r²SCAN run on Sc2Fe [I4/mmm] finished: mean Bader basin volume (Sc) = 13.9 Å³, mean Bader basin volume (Fe) = 28.1 Å³
r²SCAN run on Nb3AuSn [P21/m] finished: mean Bader basin volume (Nb) = 16.5 Å³, mean Bader basin volume (Au) = 21.5 Å³, mean Bader basin volume (Sn) = 21.5 Å³